Si(100)-(2×1), with one Br on each dimer atom, etch step (*Si)2SiBr2 + Br2(g) → (*Si)SiBr3 + *SiBr (Br2 breaking the Si-Si back bond; once the site has reacted with 1 Br2), 1.18 nm² cell; HSE06-D3(BJ)//r²SCAN+rVV10 with a ωB97M-V cluster correction (remark: r2SCAN+rVV10 missed its lab check on barriers; a higher saddle may lie on the way; a ligand bridges two atoms, which the equation doesn't show; a lower path may exist; includes the strain of a crowded layer; one ligand starts as a bridge to another atom; other bonds change too; the saddle covers only a later part of the step; the saddle covers only part of the step); reverse barrier: 2.59 eV